First-principles data

Formula & Case & Functional & Remark & ⁶⁷Zn C_Q [MHz] \\
\hline
amorphous In-Zn mixed oxide with a molar In-to-Zn ratio of 1:3 & Zn atom (bonded to 4 O and 1 H; to 4 O without the defect; 1.87 Å from the defect) at an O vacancy holding one H (charge -1; as H on metal; the missing O was bonded to 2 In and 1 Zn; nearest metals Zn at 1.9 Å, In at 2.1 Å, In at 2.2 Å, Zn at 2.6 Å and Zn at 2.9 Å) & HSE06 on r²SCAN geometries & such values missed their lab check; a learned potential made the glass; it may ionize in a larger cell; metals trap two of the electrons, and in HSE06 such forms are almost never as stable as charge +1 & -18.5 \\